{"formula": "Ti2WO6", "case": "(10-10)-oriented film, roughly 13 angstroms thick, using the ordered phase's crystallographic axes", "xc": "MS0", "remark": "doubtful", "work function [eV]": 3.2}